Simulation summary

U4Co4GaAl in P4/m / DFT-PBEsol / shear modulus G: 52 GPa / Young's modulus: 142 GPa
ZnGaSi2P4 in P1, No. 1 / r²SCAN+rVV10 / formation energy from the elements: -0.3 eV/atom
Zn2CoF6 in P42/mnm, No. 136 / r²SCAN+U+rVV10 / density ρ: 4.89 g/cm^3 / energy relative to competing phases: 1 meV atom⁻¹
Zn3(PO4)2 in Aea2, No. 41 / DFT (r2SCAN) / shear modulus G: 33 GPa / Young's modulus: 88 GPa